First-principles data

| formula | system | theory | remark | result |
|---|---|---|---|---|
| oxidative addition step Ir(acac)(CO) (g) + NH3 (g) → IrH(acac)(NH2)(CO) (g) | acac: acetylacetonate | r2SCAN-D4//ωB97X-D3(BJ) | the same calculation in ωB97M-V missed its lab check on transition metals' reaction enthalpies; a species has a lower, rearranged form | enthalpy change from reactants to products at 298 K -144.0 kJ/mol |
| the gas-phase protolysis Ru(EtCp)2 + HCl → Ru(EtCp)Cl + EtCpH | EtCpH: 1-ethylcyclopentadiene | PW6B95-D3(BJ)//ωB97X-D3(BJ) | the same calculation in ωB97M-V missed its lab check on transition metals' reaction enthalpies | enthalpy change from reactants to products at 298 K 191.3 kJ/mol |
| gas-phase reaction SiF3(NHEt) → SiF3(NH2) + C2H4 | - | r2SCAN-D4//PBE0-D3(BJ) | not checked against measurements | reaction enthalpy change, ΔH_rxn (298 K) 70.6 kJ/mol |
| gas-phase reaction Si(tBu)(NMe2)3 → SiH(NMe2)3 + Me2C=CH2 | - | CCSD(T)//PBE0-D3(BJ) | not checked against measurements | reaction enthalpy change, ΔH_rxn (298 K) 89.7 kJ/mol |
| the gas-phase reaction MoOF4 + Si(OOH)(OSiH3)3 → Mo(OOSi(OSiH3)3)(OH)F4 | second reactant: a molecular model of a hydroperoxide; surface modeled: silica | ωB97M-V//ωB97X-D3(BJ) | not checked against measurements | enthalpy change from reactants to products at 298 K 22.0 kJ/mol; Gibbs free energy of the products relative to the reactants at 100 °C and 1 bar 96.9 kJ/mol; Gibbs free energy of the products relative to the reactants at 200 °C and 1 bar 117.8 kJ/mol; Gibbs free energy of the products relative to the reactants at 300 °C and 1 bar 138.6 kJ/mol; Gibbs free energy of the products relative to the reactants at 400 °C and 1 bar 159.2 kJ/mol |
| gas-phase oxygen transfer Ru(tmm)(CO)2 + N2O → RuO(tmm)(CO)2 + N2 | tmm: trimethylenemethane | PBE0-D3(BJ)//ωB97X-D3(BJ) | the same calculation in ωB97M-V missed its lab check on transition metals' reaction enthalpies; a species has a lower, rearranged form | enthalpy change from reactants to products at 298 K -58.1 kJ/mol |
| gas-phase reaction Te(OEt)2 → Te(OH)(OEt) + C2H4 | - | CCSD(T)//PBE0-D3(BJ) | not checked against measurements | reaction enthalpy change, ΔH_rxn (298 K) 61.0 kJ/mol |
| gas-phase reaction SiH3(NMe2) + H2O → SiH3(OH) + HNMe2 | - | PBE0-D3(BJ) | not checked against measurements | reaction enthalpy change, ΔH_rxn (298 K) -31.1 kJ/mol; reaction entropy at a temperature of 298 K and a pressure of 1 bar 14 J/(mol K) |
| gas-phase reaction between NbF5 and SiH2 yielding the insertion product Nb(SiH2F)F4 | - | r2SCAN-D4//ωB97X-D3(BJ) | the same calculation in ωB97M-V missed its lab check on transition metals' reaction enthalpies | enthalpy change from reactants to products at 298 K -201.5 kJ/mol |
| gas-phase proton-transfer reaction BF3 + HCl → BClF2 + HF | - | r2SCAN-D4//ωB97X-D3(BJ) | - | enthalpy change from reactants to products at 298 K 66.2 kJ/mol |
| gas-phase reaction CH3CHNH → CH3CN + H2 | - | CCSD(T)//PBE0-D3(BJ) | not checked against measurements | molar enthalpy of reaction at 298 K 33.4 kJ/mol |
| gas-phase reaction CH3CH(CH3)NCHCHNC(CH2)CH3 → CH3CHNCHCHNC(CH2)CH3 + CH3 | - | r2SCAN-D4//PBE0-D3(BJ) | - | molar enthalpy of reaction at 298 K 245.0 kJ/mol |
| the gas-phase ligand exchange Ni(CH2CHCH2)Cp + AlH3 → NiHCp + AlH2(CH2CHCH2) | - | PW6B95-D3(BJ)//ωB97X-D3(BJ) | not checked against measurements | enthalpy change from reactants to products at 298 K 67.4 kJ/mol |
| homogeneous gas-phase silylation step ScCl3 + Si2H6 → Sc(SiH3)Cl2 + SiH3Cl | - | PBE0-D3(BJ)//ωB97X-D3(BJ) | not checked against measurements | enthalpy change from reactants to products at 298 K 134.0 kJ/mol |
| the gas-phase reaction BiH2(NiPr2) → BiH2(NHiPr) + propene | - | ωB97M(2)//PBE0-D3(BJ) | not checked against measurements | reaction enthalpy change, ΔH_rxn (298 K) 65.1 kJ/mol |
| gas-phase reaction AlH2(CH2CHCH2) → AlH + CH3CHCH2 | - | r2SCAN-D4//PBE0-D3(BJ) | the same calculation in ωB97M-V missed its lab check | molar enthalpy of reaction at 298 K 166.7 kJ/mol |
| gas-phase reaction SiCl3CH3 → SiCl2CH3 + Cl | - | CCSD(T)//PBE0-D3(BJ) | not checked against measurements | molar enthalpy of reaction at 298 K 464.1 kJ/mol |
| gas-phase reaction Al(EtCp)Cl2 → Al(cyclo[C(CH2)CHCHCHCH])Cl2 + CH3 | - | r2SCAN-D4//PBE0-D3(BJ) | not checked against measurements | molar enthalpy of reaction at 298 K 294.8 kJ/mol |
| gas-phase reaction Co(Me-amd)2 → Co(Me-amd) + Me-amd | Me-amd: N,N'-dimethylacetamidinate | r2SCAN-D4//PBE0-D3(BJ) | not checked against measurements; a ground state's spin is unsure | molar enthalpy of reaction at 298 K 382.7 kJ/mol |
| the gas-phase reaction B(nBu)Cl2 → BHCl2 + C4H8 | C4H8: 1-butene | CCSD(T)//PBE0-D3(BJ) | not checked against measurements | reaction enthalpy change, ΔH_rxn (298 K) 131.7 kJ/mol |
| homogeneous gas reaction in which AlH(CH3)2 and SiH2I2 swap ligands to yield AlH(CH3)I and SiH2ICH3 | - | r2SCAN-D4//ωB97X-D3(BJ) | not checked against measurements | enthalpy change from reactants to products at 298 K -86.0 kJ/mol |
| gas-phase reaction Mg(NEtMe)2 + NH3 → Mg(NH2)(NEtMe) + HNEtMe | - | r2SCAN-D4//PBE0-D3(BJ) | not checked against measurements | reaction enthalpy change, ΔH_rxn (298 K) 0.7 kJ/mol |
| gas-phase reaction Ir(Me-amd)(CO) + HCl → IrH(Me-amd)Cl(CO) | Me-amd: N,N'-dimethylacetamidinate | PW6B95-D3(BJ)//ωB97X-D3(BJ) | the same calculation in ωB97M-V missed its lab check on transition metals' reaction enthalpies | enthalpy change from reactants to products at 298 K -204.6 kJ/mol |
| the gas-phase reaction SbH2Et → SbH + C2H6 | - | PBE0-D3(BJ) | not checked against measurements | reaction enthalpy change, ΔH_rxn (298 K) 66.4 kJ/mol; reaction entropy at a temperature of 298 K and a pressure of 1 bar 125 J/(mol K) |
| gas-phase reaction between MoCl5 and SiF2 yielding the insertion product Mo(SiClF2)Cl4 | - | r2SCAN-D4//ωB97X-D3(BJ) | the same calculation in ωB97M-V missed its lab check on transition metals' reaction enthalpies | enthalpy change from reactants to products at 298 K -189.7 kJ/mol |
| gas-phase abstraction Ni(tmeda)Cl2 + CH3 → Ni(CH3N(CH3)CH2CHN(CH3)CH3)Cl2 + CH4 | tmeda: tetramethylethylenediamine | ωB97M-V//ωB97X-D3(BJ) | this method missed its lab check on transition metals' reaction enthalpies; spin-contaminated | enthalpy change from reactants to products at 298 K -63.6 kJ/mol; Gibbs free energy of the products relative to the reactants at 100 °C and 1 bar -66.6 kJ/mol; Gibbs free energy of the products relative to the reactants at 200 °C and 1 bar -66.8 kJ/mol; Gibbs free energy of the products relative to the reactants at 300 °C and 1 bar -66.8 kJ/mol; Gibbs free energy of the products relative to the reactants at 400 °C and 1 bar -66.6 kJ/mol |
| the gas-phase reaction CH2CHCHCHCCH → CH2CHCCCCH + H2 | - | PBE0-D3(BJ) | not checked against measurements | molar enthalpy of reaction at 298 K 187.4 kJ/mol; entropy change on reaction at a temperature of 298 K and a pressure of 1 bar 126 J/(mol K) |
| homogeneous gas reaction in which GaF3 and TiCl4 swap ligands to yield GaClF2 and TiCl3F | - | PBE0-D3(BJ)//ωB97X-D3(BJ) | not checked against measurements | enthalpy change from reactants to products at 298 K -58.0 kJ/mol |
| gas-phase reaction CF3CHO → CF2CO + HF | - | r2SCAN-D4//PBE0-D3(BJ) | not checked against measurements | molar enthalpy of reaction at 298 K 194.7 kJ/mol |
| gas-phase reaction CH2ICHO → CH2CO + HI | - | r2SCAN-D4//PBE0-D3(BJ) | not checked against measurements | molar enthalpy of reaction at 298 K 47.6 kJ/mol |
| the gas-phase reaction CoCp(cod) + H2 → CoH(cod) + CpH | cod: 1,5-cyclooctadiene | PBE0-D3(BJ) | not checked against measurements; a ground state's spin is unsure | reaction enthalpy change, ΔH_rxn (298 K) 192.2 kJ/mol; reaction entropy at a temperature of 298 K and a pressure of 1 bar 100 J/(mol K) |
| oxidative addition reaction Co(CO)3 + SiH2Cl2 → CoH(SiHCl2)(CO)3 in the gas phase | - | ωB97M-V//ωB97X-D3(BJ) | this method missed its lab check on transition metals' reaction enthalpies; the bond is only partly broken in the product | enthalpy change from reactants to products at 298 K -62.4 kJ/mol; Gibbs free energy of the products relative to the reactants at 100 °C and 1 bar -2.4 kJ/mol; Gibbs free energy of the products relative to the reactants at 200 °C and 1 bar 14.5 kJ/mol; Gibbs free energy of the products relative to the reactants at 300 °C and 1 bar 31.2 kJ/mol; Gibbs free energy of the products relative to the reactants at 400 °C and 1 bar 47.9 kJ/mol |